formula	space group	method	remark	result
Pd2Al3 intermetallic	P-3m1	RPBE on rescaled r2SCAN geometries	not checked against measurements	bulk Sharvin conductance per unit area in the [1-210] direction at room temperature 0.546 ×10¹⁵ S/m²
Re	P6_3/mmc	RPBE on rescaled r2SCAN geometries	not checked against measurements	bulk Sharvin conductance per unit area in the [2-1-10] direction at room temperature 1.10 ×10¹⁵ S/m²